DFT results

BeLi₂Se₄Si [I-4] | r²SCAN | formation enthalpy -1.00 eV/atom
F₁₀Rb₄V₃ [I4/mmm] | r2SCAN+U | formation enthalpy -3.06 eV/atom
BaGe₄LaNi₂ [Amm2] | r²SCAN | formation enthalpy -0.63 eV/atom
C₁₂H₈N₂NaO₈P [P-1] | r2SCAN+rVV10 | formation enthalpy -0.47 eV/atom